First-principles data

TASK gives a Ga dangling bond (backed by three N) with added SH near the interface of SiO2 on the polar faces of GaN (0.7 Å into the GaN from interface 1, the Ga face, (0001), of GaN against SiO2) (remark: one site in one model; a metastable level in HSE06; a lower structure may be missing; the passivant also bonds to other atoms; a nearby site is lower; a lower state of another sort isn't counted; its depth differs with its charge; the same calculation in HSE06 missed its lab check) a (+2/+1) charge transition level above the VBM of GaN of 0.84 eV.
HISS predicts that an N dangling bond (backed by three Ga) near the interface of Si3N4 on the polar faces of GaN (1.1 Å into the GaN from interface 2, the N face, (000-1), of GaN against Si3N4) (remark: one site in one model; the same calculation in HSE06 failed its lab check on Si and SiC) has a (0/-1) charge transition level above the VBM of GaN of 1.87 eV.